First-principles data

Formula  Symmetry  Case  Functional  Remark  IP [eV]
trigonal Se6TiZr2  P-31m, No. 162  two-dimensional structure, 1-layer slab  r2SCAN+D3(BJ)  -  5.76
tetragonal AlNiS2  I-42d, No. 122  (110) facet, slab thickness = 3.7 Å  DFT (r2SCAN)  -  5.36
Cs2KIrH6  Fm-3m  (110) surface, 9.3 Å film  DFT (r2SCAN)  -  3.51
ThOI2  R3m  sheet, 1 layer  TASK  -  6.18
orthorhombic strontium dioxide (SrO2)  Cmcm, No. 63  (100) facet, slab thickness = 12.9 Å  hybrid DFT (HSE06)  -  5.05
wurtzite indium monobismuthide  -  (11-20) facet, slab thickness = 9.5 Å  DFT (PBEsol)  -  4.38
CsCl-type CsH  Pm-3m  (110) surface, 7.9 Å film  r2SCAN+D3(BJ)  -  2.99
Cs2GeI4  I4/mmm  (100) surface, 5.8 Å film  DFT (r2SCAN)  -  5.00
orthorhombic Cd2SeTe2Zn  Cmc21, No. 36  (010) facet, slab thickness = 3.8 Å  hybrid DFT (HSE06)  -  5.96
triclinic Cd3Hg2STe4  P1, No. 1  (010) facet, slab thickness = 9.0 Å  vdW-DF2  -  5.49
rhombohedral CdMgSTe  R3m, No. 160  (11-20) facet, slab thickness = 10.8 Å  r2SCAN+D3(BJ)-ATM  -  5.56
orthorhombic CdPb2SeTe2  Imm2, No. 44  (010) facet, slab thickness = 6.2 Å  MS-PBEl  -  4.46
orthorhombic As2Ca  Pnma, No. 62  (010) facet, slab thickness = 7.6 Å  DFT-LDA  -  4.16
Cu2MoSe4  -  two-dimensional structure  hybrid DFT (HSE06)  -  5.88
tetragonal AsCaK  P4/nmm, No. 129  (100) facet, slab thickness = 12.7 Å  HSE03  -  3.71
Cl2PRh  -  two-dimensional structure  DFT-LDA  doubtful  7.22
rhombohedral lead metastannate (PbSnO3)  R-3, No. 148  (11-20) facet, slab thickness = 5.5 Å  DFT (PBEsol)  -  6.26
monoclinic Al6AsSb5  C2, No. 5  (100) facet, slab thickness = 12.9 Å  mBEEF  -  5.39
FNbO3Rb2  -  (100)-oriented slab, ca. 10 Å thick, outermost rubidium exchanged for potassium  DFT (PBEsol)  -  4.13
Bi2Sb2Se3Te3  P2/m  sheet, 1 layer  DFT-LDA  -  5.55
orthorhombic CdMgTe5Zn3  Imm2, No. 44  (010) facet, slab thickness = 8.8 Å  TM  -  5.40
orthorhombic CrMnO8Sb2  Cmmm, No. 65  (010) facet, slab thickness = 9.9 Å  hybrid DFT (HSE06)  not the ground state  7.70
Si5C3  P3m1  (11-20) surface, 6.3 Å film  hybrid DFT (HSE06)  -  4.80
GeAsSe  -  P substituting for As in a sheet, 1 in 12  DFT (PBEsol)  -  4.67
orthorhombic LiNaTe  Pnma, No. 62  (010) facet, slab thickness = 9.1 Å  DFT (r2SCAN)  -  4.76
hexagonal SiSn  P63mc, No. 186  (11-20) facet, slab thickness 6.3 Å, H-passivated  hybrid DFT (HSE06)  -  5.45
BaNiO5Yb2  -  (100)-oriented slab, ca. 7 Å thick, outermost nickel exchanged for platinum  DFT (r2SCAN)  doubtful; 4f levels left out  2.59
monoclinic Al2In3N3P2  Cm, No. 8  (010) facet, slab thickness = 3.6 Å  DFT (r2SCAN)  -  5.70
MoS6Te4W4  -  two-dimensional structure  HISS  doubtful  5.31
Na2HgSnSe4  I-4  (100) surface, 16.8 Å film  DFT-LDA  -  5.79
monoclinic Bi2NaNbO6  P21/c, No. 14  (010) facet, slab thickness = 12.1 Å  DFT (PBEsol)  -  5.75
Rb2BaSn2Se4  C2/m  (010) surface, 8.5 Å film  DFT (r2SCAN)  -  3.95